At the r2SCAN level, Hf2Zr2O [No. 123] shows a net magnetic moment μ of 0.0 μB/atom.
At the r²SCAN+rVV10 level, Ba4Te3Br [I4/mmm] shows a net magnetic moment μ of 0.0 μB/atom.
At the r2SCAN level, Lu2MgPd2 [No. 127] shows a net magnetic moment μ of 0.0 μB/atom.
According to r2SCAN, Gd25Rh53 [No. 146] has a net magnetic moment μ of 2.2 μB/atom.
At the r²SCAN+rVV10 level, MgAl2SiN4 [No. 31] shows a net magnetic moment μ of 0.0 μB/atom.
According to r2SCAN, ordered Na0.5Li2.5Co4Al5 [No. 99] has a net magnetic moment μ of 0.0 μB/atom.
At the r²SCAN+rVV10 level, Sr3As8Te3 [No. 12] shows a net magnetic moment μ of 0.0 μB/atom.
According to r²SCAN+rVV10, KHg2AlS4 [No. 121] has a net magnetic moment μ of 0.0 μB/atom.
According to r²SCAN+rVV10, Ca3MgSb2N6 [No. 12] has a net magnetic moment μ of 0.0 μB/atom.
According to r2SCAN, Ni8O7 [No. 11] has a net magnetic moment μ of 0.0 μB/atom.
At the r2SCAN level, AgMgZnAlTe4 [No. 82] shows a net magnetic moment μ of 0.0 μB/atom.
According to r2SCAN, RhCuAs [No. 129] has a net magnetic moment μ of 0.0 μB/atom.